{"formula": "CH2OH* dissociation to CHOH* + H* on the (110) face of Al-terminated D0₂₃ (ZrAl3-type) ZrAl3", "xc": "rev-vdW-DF2", "remark": "not checked against measurements", "ΔE_rxn (species adsorbed separately) [eV]": 0.76}
{"formula": "HfSiO4", "sg": "I41/amd", "case": "Co on Hf's site, charge +1, spin 3, about C1 symmetry, nucleus: Co with 5 O at 1.93 to 2.13 Å, part of the defect and with the most spin", "xc": "r2SCAN on HSE06 geometries", "remark": "a lower, rearranged state exists; the ground state is unsure", "local spin population from Voronoi analysis [electrons]": 3.147}